Simulation summary

Formula; Theory; Remark; Result
amorphous HfO2 with a HfPt metal gate; r2SCAN with HSE06 band edges; "a learned potential made the glass; doubtful"; hole barrier 4.283 eV
Cmcm LaRh(010) on R-3 La4Ti3O12(0001); r2SCAN+rVV10 with HSE06 band edges; this method failed a lab check: a barrier's change between two metals on one substrate; "electron barrier 0.41 eV; hole barrier 4.09 eV"
cubic TmAu(110) on top of tetragonal ZrO2(001); r2SCAN+rVV10; this method failed a lab check: work of separation; work of separation 1.79 J/m²
tetragonal MgF2(100) on top of cubic ZrN(100); r2SCAN+rVV10; this method missed its lab check; electronic permittivity of the film along the normal 1.96
hexagonal Cr2AlC(0001) on top of hexagonal Pd2Si(11-21); r2SCAN+rVV10; -; "work of separation 4.37 J/m²; shortest distance across 2.38 Å; contact potential -0.31 eV"
cubic YSe(100) on top of cubic InSb(100); r2SCAN+rVV10; -; "shortest distance across 2.99 Å; interface dipole -1.54 eV"
Cr3Ge/AlSb(001) interface; r2SCAN with HSE06 band edges; this method failed its lab check; "electron barrier 1.36 eV; hole barrier 0.21 eV"
fcc Cu(110) on top of tetragonal InGaAs2(100) [zincblende (110)]; r2SCAN+rVV10; -; "shortest distance across 2.31 Å; interface dipole 0.03 eV"